We ran HSE06+D3 on GaAlSeS2 in Imm2 and found that its volume is 23 Å³ per atom.